Computed values

Task: estimate the DFT-PBEsol result for SrLaFeTiSiN3 in P4/nmm (remark: the magnetic order is undecided).
Answer: largest atomic magnetic moment 1.03 μ_B, saturation magnetization 0.10 T, magnitude of the spin polarisation P at the Fermi energy 14 % and energy by which FM order is favored over the best competing order 0.0 meV per magnetic atom

Q: What does r2SCAN+rVV10 give for orthorhombic Ni3RuSb3 in Cmcm (remark: the magnetic order is undecided)?
A: The largest atomic magnetic moment is 0.60 μ_B, the saturation magnetization is 0.06 T, the magnitude of the spin polarisation P at the Fermi energy is 4 % and the energy by which FM order is favored over the best competing order is 2 meV per magnetic atom.

Q: What does DFT (r2SCAN) give for ZrVZn in R3m?
A: The largest atomic magnetic moment is 1.38 μ_B, the saturation magnetization is 0.04 T and the magnitude of the spin polarisation P at the Fermi energy is 15 %.

Task: estimate the DFT (r2SCAN) result for orthorhombic Cs2NiO3 in Cmcm.
Answer: largest atomic magnetic moment 1.97 μ_B, saturation magnetization 0.00 T and energy by which FM order is favored over the best competing order -1 meV per magnetic atom